First-principles data

crystal, space group, case, theory, result
Pt, "Fm-3m, cubic", "substitutional P on the Pt site at the 1/2⟨110⟩ 60° dislocation, b = 1/2⟨110⟩, line direction ⟨110⟩, slip plane (111), defect spacing of 8.3 Å along the line", DFT-PBEsol, P nearest-neighbour distance at the dislocation core 2.24 Å; q_Löwdin(P) at the dislocation core 0.08 e; distance of the lowest-energy site from the dislocation core centre 2.6 Å; Voronoi excess volume of its most favourable core site before segregation 7.7 %
As1 Ga1, "F-43m, cubic", "P on As's site at the Ga core of the perfect 60° dislocation, Burgers vector 1/2⟨110⟩, line along ⟨110⟩, glide plane (111), core structure: glide set, with a 5/7 ring and a single period, one defect per 16.0 Å of line", DFT (r2SCAN), "d_NN(P), bulk, q = 0 2.39 Å; Lowdin charge of P, bulk defect in charge state 0 -0.07 e; bulk defect relaxation volume (q = 0) -5.4 Å^3"